We ran PBE+D3(BJ) on HfZrV$_{2}$S$_{8}$ (P2/m) (spin-unpolarized) and found that its cell volume per atom is 18.5 Å3/atom.

We ran PET-OMat-S (machine-learned potential) on ordered Cs$_{0.75}$Rb$_{0.25}$Cl (Cmmm) and found that its heat of formation is -2.06 eV/atom.

When TiTa$_{2}$NbO$_{8}$ (Immm) (at p = 2 GPa) is calculated with r²SCAN, the density of states within about 0.4 eV of the Fermi energy is 0.492 states/eV per atom.

In the lab, unstrained SiC (4H, P63mc) shows a band gap of 3.23 eV (indirect). We ran GFN1-xTB (tight binding) on 14H-silicon carbide (+1.6% uniaxial strain parallel to [11$\bar{2}$0]) and found that its calculated band gap E$_{g}$ is 2.08 eV.

We ran PBE+D3(BJ) on SnPtS$_{2}$Se$_{2}$ (Pm) (-2.4% uniaxial strain parallel to [010]) and found that its calculated band gap E$_{g}$ is 0.00 eV.

When Ba$_{4}$ZrTiSn$_{2}$O$_{12}$ (I4/mmm) (+2% (100) biaxial strain) is calculated with r2SCANh, the calculated direct band gap is 3.266 eV.

We ran DFT-LDA on CoAl (cobalt aluminide) (Pnma) and found that its net spin moment is 0.14 μB per atom.

When Sr$_{2}$ZnWO$_{6}$ (strontium zinc tungstate) (P2$_{1}$/c) (+1.5% uniaxial strain parallel to [010]) is calculated with DFT-LDA, the calculated band gap E$_{g}$ is 2.96 eV.

When W$_{2}$ReO$_{9}$ (P$\bar{3}$m1) (+1.6% (0001) biaxial strain) is calculated with GGA-PBEsol, the cell volume per atom is 13.8 Å3/atom.

We ran r2SCAN+rVV10 on a 2D sheet of Bi$_{5}$SbTe$_{9}$ and found that its direction-averaged hole mass m$_{h}$ (harmonic mean) is 0.952 mₑ.

We ran DFT-LDA on GeGa$_{3}$SbS$_{7}$ (P3m1) and found that its heat of formation is -0.54 eV/atom.

We ran r²SCAN on CsSnIBr$_{2}$ perovskite (P4/mmm) (+2% uniaxial deformation along [110], cell otherwise fixed) and found that its average nearest-neighbour interatomic distance is 3.224 Å, its d$_{min}$(Sn–first shell) is 2.952 Å and its maximum first-shell bond length around tin is 3.129 Å.

When ScBiIn$_{2}$O$_{6}$ (P$\bar{3}$m1) is calculated with MACE-MPA-0 (machine-learned potential) (remark: without LO-TO splitting), the top zone-centre optical mode is 577 cm⁻¹.

When Zr2TaNbN4 (P-6m2) is calculated with GGA-PBEsol, the lowest zone-center optical phonon frequency (negative if imaginary) is 97.37 cm⁻¹.

When Sr$_{3}$Zr$_{3}$In$_{2}$N$_{2}$ (P$\bar{4}$m2) (+2.4% (001) biaxial strain, out-of-plane dimension fixed) is calculated with PET-OMat-S (machine-learned potential), the E$_{strained}$ − E$_{unstrained}$ is 12.10 meV per atom and the average in-plane stress (tensile positive) is 3.325 GPa.

We ran GGA-PBE on In$_{4}$SbBi$_{3}$ (P4mm) and found that its density is 8.169 g/cm3 and its average nearest-neighbour interatomic distance is 3.118 Å.